First-principles data

TbSF (P4/nmm, tetragonal) by DFT-r2SCAN => vibrational free energy at 50 K 41 meV atom⁻¹, vibrational free energy at 100 K 38 meV atom⁻¹, vibrational free energy at 200 K 24 meV atom⁻¹, vibrational free energy at 298 K 1 meV atom⁻¹, vibrational free energy at 600 K -114 meV atom⁻¹, vibrational free energy at 1000 K -324 meV atom⁻¹
BaY2Ge3O10 (P2_1/m, monoclinic) by DFT-r2SCAN => vibrational free energy at 50 K 68 meV atom⁻¹, vibrational free energy at 100 K 66 meV atom⁻¹, vibrational free energy at 200 K 55 meV atom⁻¹, vibrational free energy at 298 K 37 meV atom⁻¹, vibrational free energy at 600 K -54 meV atom⁻¹, vibrational free energy at 1000 K -230 meV atom⁻¹
Zr5AgSn3 (P63/mcm) by DFT-r2SCAN => vibrational free energy at 50 K 24 meV atom⁻¹, vibrational free energy at 100 K 19 meV atom⁻¹, vibrational free energy at 200 K -4 meV atom⁻¹, vibrational free energy at 298 K -38 meV atom⁻¹, vibrational free energy at 600 K -187 meV atom⁻¹, vibrational free energy at 1000 K -445 meV atom⁻¹
PbMn(SO4)2 (P4_32_12, tetragonal) by r2SCAN+U => vibrational free energy at 50 K 85 meV atom⁻¹, vibrational free energy at 100 K 83 meV atom⁻¹, vibrational free energy at 200 K 70 meV atom⁻¹, vibrational free energy at 298 K 52 meV atom⁻¹, vibrational free energy at 600 K -39 meV atom⁻¹, vibrational free energy at 1000 K -210 meV atom⁻¹
ordered BaAgAs0.5P0.5 (P-6m2, hexagonal) by r2SCAN+rVV10 => vibrational free energy at 50 K 21 meV atom⁻¹, vibrational free energy at 100 K 14 meV atom⁻¹, vibrational free energy at 200 K -13 meV atom⁻¹, vibrational free energy at 298 K -52 meV atom⁻¹, vibrational free energy at 600 K -215 meV atom⁻¹, vibrational free energy at 1000 K -490 meV atom⁻¹
FePt2O6 (P-31m, trigonal) by DFT-r2SCAN => vibrational free energy at 50 K 70 meV atom⁻¹, vibrational free energy at 100 K 68 meV atom⁻¹, vibrational free energy at 200 K 60 meV atom⁻¹, vibrational free energy at 298 K 45 meV atom⁻¹, vibrational free energy at 600 K -37 meV atom⁻¹, vibrational free energy at 1000 K -200 meV atom⁻¹
Gd2S3-type yttria by DFT-r2SCAN => vibrational free energy at 50 K 58 meV atom⁻¹, vibrational free energy at 100 K 56 meV atom⁻¹, vibrational free energy at 200 K 47 meV atom⁻¹, vibrational free energy at 298 K 29 meV atom⁻¹, vibrational free energy at 600 K -62 meV atom⁻¹, vibrational free energy at 1000 K -241 meV atom⁻¹
Ti5CN4 (R-3m, rhombohedral) by DFT-r2SCAN => vibrational free energy at 50 K 75 meV atom⁻¹, vibrational free energy at 100 K 75 meV atom⁻¹, vibrational free energy at 200 K 69 meV atom⁻¹, vibrational free energy at 298 K 58 meV atom⁻¹, vibrational free energy at 600 K -13 meV atom⁻¹, vibrational free energy at 1000 K -160 meV atom⁻¹
NiPtO4 (Cmmm, orthorhombic) by r2SCAN+U => vibrational free energy at 50 K 73 meV atom⁻¹, vibrational free energy at 100 K 72 meV atom⁻¹, vibrational free energy at 200 K 65 meV atom⁻¹, vibrational free energy at 298 K 51 meV atom⁻¹, vibrational free energy at 600 K -27 meV atom⁻¹, vibrational free energy at 1000 K -185 meV atom⁻¹
La2N2Se (C2/c, monoclinic) by DFT-r2SCAN => vibrational free energy at 50 K 48 meV atom⁻¹, vibrational free energy at 100 K 45 meV atom⁻¹, vibrational free energy at 200 K 28 meV atom⁻¹, vibrational free energy at 298 K 2 meV atom⁻¹, vibrational free energy at 600 K -116 meV atom⁻¹, vibrational free energy at 1000 K -331 meV atom⁻¹
Ba4Ta2WO12 (R3m, rhombohedral) by DFT-r2SCAN => vibrational free energy at 50 K 58 meV atom⁻¹, vibrational free energy at 100 K 55 meV atom⁻¹, vibrational free energy at 200 K 43 meV atom⁻¹, vibrational free energy at 298 K 22 meV atom⁻¹, vibrational free energy at 600 K -81 meV atom⁻¹, vibrational free energy at 1000 K -272 meV atom⁻¹
RbCaSb (P4/nmm, tetragonal) by r2SCAN+rVV10 => vibrational free energy at 50 K 18 meV atom⁻¹, vibrational free energy at 100 K 9 meV atom⁻¹, vibrational free energy at 200 K -22 meV atom⁻¹, vibrational free energy at 298 K -64 meV atom⁻¹, vibrational free energy at 600 K -239 meV atom⁻¹, vibrational free energy at 1000 K -531 meV atom⁻¹
AlTi2VO6 (P1, triclinic) by r2SCAN+U => vibrational free energy at 50 K 74 meV atom⁻¹, vibrational free energy at 100 K 73 meV atom⁻¹, vibrational free energy at 200 K 68 meV atom⁻¹, vibrational free energy at 298 K 56 meV atom⁻¹, vibrational free energy at 600 K -16 meV atom⁻¹, vibrational free energy at 1000 K -165 meV atom⁻¹
cinnabar-type mercury(II) oxide by r2SCAN+rVV10 => vibrational free energy at 50 K 42 meV atom⁻¹, vibrational free energy at 100 K 36 meV atom⁻¹, vibrational free energy at 200 K 14 meV atom⁻¹, vibrational free energy at 298 K -18 meV atom⁻¹, vibrational free energy at 600 K -154 meV atom⁻¹, vibrational free energy at 1000 K -393 meV atom⁻¹
YbHg3 (P6_3/mmc, hexagonal) by DFT-r2SCAN => vibrational free energy at 50 K 7 meV atom⁻¹, vibrational free energy at 100 K -6 meV atom⁻¹, vibrational free energy at 200 K -48 meV atom⁻¹, vibrational free energy at 298 K -103 meV atom⁻¹, vibrational free energy at 600 K -317 meV atom⁻¹, vibrational free energy at 1000 K -660 meV atom⁻¹
Fe3B7O14 (Cc, monoclinic) by r2SCAN+U => vibrational free energy at 50 K 117 meV atom⁻¹, vibrational free energy at 100 K 117 meV atom⁻¹, vibrational free energy at 200 K 113 meV atom⁻¹, vibrational free energy at 298 K 104 meV atom⁻¹, vibrational free energy at 600 K 53 meV atom⁻¹, vibrational free energy at 1000 K -63 meV atom⁻¹